First-principles data

compound, space group, system, theory, remark, result
hydroxylated hexagonal La₂O₃(0001) (10.0 OH/nm²), -, "C atom (in C6H16HfN2; bonded to 2 H, N and C; one of 2 alike) of the adsorbed product of the step O-H* + O-Hf(NEtMe)3* → (O)2Hf(NEtMe)2* + HNEtMe (earlier: Hf(NEtMe)4 binds at O-H and loses NEtMe as HNEtMe), coverage 0.83 × 10¹⁴ cm⁻²", r²SCAN ΔSCF on r²SCAN+rVV10 geometries, "not checked against measurements; one of several forms of this termination; the surface is metastable, as it has a lower form; the product may have lower forms", "initial-state part of the C 1s shift (relative to C bonded to 2 H, N and C in gaseous Hf(NEtMe)4) -0.80 eV"
V_O-2H complex in a-InGaZnO with In:Ga:Zn = 2:1:1, -, site-averaged value, HSE06 (relaxed in HSE06), a learned potential made the glass; not checked against measurements, "easiest single-hop barrier for hydrogen migration among the metal cations, charge state 0 0.54 eV; lowest one-step barrier height ΔE‡ from a pair of M–H species to M–H plus hydroxyl (q = 0) 1.00 eV"
4H-SiC, -, "F atom occupying a C lattice site, quasi-cubic (k) C site, total magnetic moment 0 μB for q = +3 and 1 μB for q = +2, metastable configuration for q = +3", r2SCAN meta-GGA, one charge is never the lowest (negative U); this method missed its lab check, (3+/2+) charge transition level above the VBM 0.74 eV; (3+/2+) charge transition level below the CBM 1.87 eV
ZnO, -, "F interstitial defect, at the global minimum of its migration energy profile", r2SCAN meta-GGA, a rival form or path lies close; not checked against measurements, "relaxation volume in charge state -1 with the Fermi level at the valence band maximum 5.5 Å³; ΔV_rel (q = -1, EF = EC) 3.9 Å³"
dissociative electron capture by TeS to give Te + S⁻ in the gas phase, -, -, r²SCAN-D4//ωB97X-D3(BJ), not checked against measurements, thermochemical threshold at 0 K 1.39 eV
vapor-phase ligand metathesis of B(CH₃)₃ with Si₂H₆ giving BH(CH₃)₂ and CH₃SiH₂SiH₃, -, -, ωB97X-D3(BJ), -, "Δ‡S at 298 K and 1 bar (singlet PES, referenced to separated reactants) -180.6 J/(mol K); change in zero-point energy on going from the free reactants to the singlet transition state 18.7 kJ/mol"
amorphous In-Ga-Zn-O (In:Ga:Zn = 3:1:2), -, "O atom (neighbours Ga at 1.90 Å (which has 4 O), Zn at 2.03 Å (4 O), Zn at 2.05 Å (4 O), In at 2.32 Å (5 O)), undefected host, quenched structure no. 3, broadening width 1 eV, energies corrected to reproduce the experimental peak in ZnO", LAK with a full core hole on r²SCAN geometries, such values missed their lab check; a learned potential made the glass, onset energy of the oxygen K-edge NEXAFS spectrum at the 0.25 Mb level 532.25 eV; centre of gravity of the oxygen K-edge X-ray absorption spectrum over 528–548 eV 538.11 eV; photon energy at the only peak of the oxygen K-edge X-ray absorption spectrum 533.7 eV
"amorphous MoO₃ with an OH density of 4.1 nm⁻², as a model of native Mo oxide", -, "reaction Ru(chd)(CO)3 → C9H7O3Ru* + H* (by C-H scission; Ru(chd)(CO)3 = tricarbonyl(1,3-cyclohexadiene)ruthenium), 1.46 nm² surface unit cell", rev-vdW-DF2//r²SCAN+rVV10, not checked against measurements; one patch of a glass that a learned potential made, "reaction energy to the adsorbed products, relative to the separated reactants -0.31 eV"
"amorphous Si3N4 with 4.3 NH2 and 4.3 NH per nm², carrying the product of Ru(dmbd)(CO)3 → Ru(dmbd)(CO)2* + CO", -, "reaction Ru(dmbd)(CO)2* + H2 → Ru(dmbd)(CO)(H2)* + CO (with the co-reactant's H-H bond parted), 1.16 nm² cell", r²SCAN+rVV10, one patch of a glass that a learned potential made; the slab has a lower form, QTAIM charge of the reacting Ru atom at the transition state 0.77 e; QTAIM charge of the reacting C atom at the transition state 1.08 e
transition state of the gas-phase reaction Si(CH3)3(NHSi(CH3)3) + Si(OH)(OSiH3)3 → Si(OH)(CH3)3 + Si(CH3)3(NHSi(OSiH3)3), -, singlet path; second reactant: a molecular model of a lone silanol; surface modeled: silica, ωB97X-D3(BJ), -, imaginary frequency magnitude 81 cm^-1; sum of Hirshfeld charges on the atoms of the first reactant 0.15 e
low-density amorphous InGaZnO₄ (4.75 g/cm³), -, "In atom (neighbours O at 2.02, 2.07, 2.12, 2.19 and 2.35 Å; nearest metal Zn at 3.11 Å; 3.92 Å from the defect) at an O vacancy (charge +1; the missing O was bonded to 1 In, 2 Ga and 1 Zn; nearest metals Ga at 1.9 Å, Ga at 2.1 Å, In at 2.3 Å, Zn at 2.5 Å and Ga at 2.9 Å)", LAK on r²SCAN geometries, a learned potential made the glass; this form is never the stable one in HSE06, s-channel spin population in the atom's projector augmented-wave sphere 0.004 electrons; α minus β p-electron population in the atom's PAW sphere 0.000 electrons; d spin density integrated over the atom's PAW sphere 0.000 electrons
Si DB backed by three Si atoms near the Si(001)/Al₂O₃ interface, -, "0.9 Å into the Si from interface 1, the upper (001) face of Si against Al2O3, total charge 0, reaction: Si-H → H in one of that atom's back bonds", HSE06 + transition-state theory with a kT/h prefactor, one path at one site in one model; this method missed its lab check, "base-10 logarithm of the zero-point-corrected forward rate in s⁻¹ at 125 °C -9.0; base-10 logarithm of the zero-point-corrected forward rate in s⁻¹ at 400 °C 0.2; log10 kr (s⁻¹, ZPE-corrected, T = 125 °C) 3.1; log10 kr (s⁻¹, ZPE-corrected, T = 400 °C) 7.3"
aqueous cleavage of the Si-Si bond of SiH3-SiH3 (a cluster model of silicon) by water (helped by F⁻), -, "reactants plus 3 explicit H2O, etchant conc. 1 M, direct non-adduct route", DLPNO-CCSD(T)/CBS//B3LYP-D4 plus ωB97M-V/SMD solvation, "this method missed its lab check; rough, as its top isn't a saddle", ΔG‡ at 25 °C (maximum rise in G from the reactants or any prior minimum) 109.4 kJ/mol; log10(k_Eyring/s⁻¹) per bond at 25 °C with 1 mol/L etchant -6.4
SiO₂ on (001)-oriented Si₀.₇₅Ge₀.₂₅ strained to match the silicon lattice, -, Si atom (bonded to 3 O at 1.62 to 1.65 Å and 1 Si at 2.51 Å; 1.3 Å from the defect's centre; 5.3 Å into the amorphous SiO2 from the interface) at an O vacancy (charge 0; 4.5 Å into the amorphous SiO2 from the interface) in a stack, HSE06 ΔSCF, atoms' shifts narrowly missed their lab check; one small model of the interface; the alloy is an ordered stand-in; the frozen core made Si's shifts 12% too large in test molecules; includes this model's interface dipole, ΔBE(Si 2p) vs. the interior average of defect-free Si₀.₇₅Ge₀.₂₅ 3.74 eV
gaseous Mo(NH2)4, -, name: tetraamidomolybdenum, ωB97M-V//ωB97X-D3(BJ), a ground state's spin is unsure, Mo(4d) character of the attached electron's orbital at the anion's equilibrium geometry 72 %; Mo(5s) character of the attached electron's orbital at the anion's equilibrium geometry 22 %; N(2p) character of the attached electron's orbital at the anion's equilibrium geometry 4 %; rms radius of the added electron's orbital at the anion equilibrium geometry 1.6 angstrom
acac ligand loss from Al(acac)* to give Al* + acac* on Ir(111), -, acac: acetylacetonate, rev-vdW-DF2, this method missed its lab check; DFT didn't follow the whole path, "ETS − EIS, with the adsorbed reactant as initial state 1.98 eV"
the gas-phase reaction AsCl2(hmds) → AsCl2 + hmds, -, hmds: bis(trimethylsilyl)amido, a collision-limit estimate on ωB97M(2)//PBE0-D3(BJ), not checked against measurements, "upper-bound log10 k(p→∞) at 200 °C, with k in s⁻¹ -14.5; upper-bound log10 k(p→∞) at 300 °C, with k in s⁻¹ -8.3; upper-bound log10 k(p→∞) at 400 °C, with k in s⁻¹ -4.0"
gaseous Sr(thd)2, -, "thd: 2,2,6,6-tetramethyl-3,5-heptanedionato", PBE0-D3(BJ), -, "total dipole moment 0.01 D; E_HOMO -6.31 eV; computed HOMO-LUMO energy gap 5.24 eV; ZPE 1477.6 kJ/mol; molar entropy under standard conditions of pressure, 298 K 845 J/(mol K); strongest IR band position (harmonic) 1635 cm^-1"
lone cobalt atom on a free-standing one-layer GaSe membrane with one missing Se atom in the top face, -, at the global minimum of the potential energy surface, r²SCAN+rVV10, -, "z − z_mid, with z_mid the mid-plane of the sheet 0.13 angstrom; Bader charge of Co -0.30 e; Hirshfeld magnetic moment of Co 0.85 μ_B; total magnetic moment 1 μ_B; shortest Co–Ga distance d_min 2.29 angstrom"
the reaction CH2OH* → HCHO* + H* on Si-terminated hexagonal MoSi2(10-11), -, -, harmonic transition-state theory on optB88-vdW//rev-vdW-DF2, the same calculation in rev-vdW-DF2 missed its lab check on barriers; the surface itself rearranges, log10 of the forward rate coefficient in s⁻¹ at 200 °C 6.6; log10 of the forward rate coefficient in s⁻¹ at 300 °C 7.8; log10 of the forward rate coefficient in s⁻¹ at 400 °C 8.6
gas-phase reaction Si(CH3)2(N(CH3)2)2 + Si(O)(OSiH3)3 → Si(CH3)2(N(CH3)2)(N(CH2)(CH3)) + Si(OH)(OSiH3)3, -, "second reactant: a molecular model of a non-bridging oxygen, which is an Si-O radical; surface modeled: silica", collision theory for hard spheres 5 Å across, "not checked against measurements; no saddle was found, and the real rate may be far lower", "upper limit to log₁₀ k at 100 °C (high-pressure limit, k in cm³ molecule⁻¹ s⁻¹) -9.6; upper limit to log₁₀ k at 200 °C (high-pressure limit, k in cm³ molecule⁻¹ s⁻¹) -9.6; upper limit to log₁₀ k at 300 °C (high-pressure limit, k in cm³ molecule⁻¹ s⁻¹) -9.5; upper limit to log₁₀ k at 400 °C (high-pressure limit, k in cm³ molecule⁻¹ s⁻¹) -9.5"
amorphous Ta2O5, -, "one N2 molecule, at one cell's bottleneck, in a ring of 6 Ta and 6 O atoms, centred 1.48 Å from the nearest atom of the undisturbed glass, closest contact N to O 2.38 Å", r²SCAN+rVV10, a learned potential made the glass; bonds of the glass change; a lower path may be missing, "hop distance over the barrier 6.4 angstrom; maximum host-atom displacement between the endpoints of the migration step 1.1 angstrom; hopping barrier for that one jump from its shallower minimum, using coarser settings 0.58 eV; energy barrier for that single jump from its lower-energy side at coarser settings 2.50 eV"
the aqueous equilibrium [ReO3F(H2O)2] ⇌ [ReO3F(OH)]⁻ + H2O + H⁺, -, -, r²SCAN-D4/SMD//B3LYP-D4 with no outer waters and a literature proton hydration energy, the same calculation in ωB97M-V/SMD missed its lab check; the method's mean absolute error on like measurements is 4.0 log units, ionisation constant pKa at 25 °C -0.5
Ti₂Sn₃, #64, "at the r2SCAN equilibrium geometry, lattice constants ordered a < c < b", r²SCAN + Boltzmann transport with a constant mean free path, "this method missed its lab check; the mean Hall coefficient's sign depends on the scattering that is assumed; the bands' parts of the mean Hall coefficient nearly cancel, so unequal scattering could change even its sign; so anisotropic that a polycrystal's value can lie far from the mean", "295 K ordinary Hall coeff. (low field, B along a, − for electrons, + for holes) 10.3 ×10⁻¹⁰ m³/C; low-field Hall coefficient R0 for H ∥ b at T = 295 K 4.96 ×10⁻¹⁰ m³/C; ordinary part of the weak-field Hall coefficient at 295 K for H//c (RH < 0 if electron-like) -3.68 ×10⁻¹⁰ m³/C; ordinary RH at 295 K (low-field limit, directional average, negative if electron-like) 3.86 ×10⁻¹⁰ m³/C"